First-principles data

| compound | case | theory | remark | s-projected atomic spin population (PAW sphere) [electrons] | p-projected spin density integrated over the atomic PAW sphere [electrons] | d contribution to the atomic spin moment inside the PAW sphere [electrons] |
|---|---|---|---|---|---|---|
| amorphous InGaZnO4 | In atom (neighbours O at 2.11, 2.11, 2.12 and 2.17 Å; nearest metal Zn at 3.06 Å; 2.14 Å from the defect) at an O vacancy (charge +1; the missing O was bonded to 2 In, 1 Ga and 1 Zn; nearest metals In at 2.1 Å, In at 2.2 Å, Ga at 2.4 Å, Zn at 2.5 Å and In at 3.2 Å) | DFT (r2SCAN) | a learned potential made the glass; this form is never the stable one in HSE06 | 0.043 | 0.034 | 0.012 |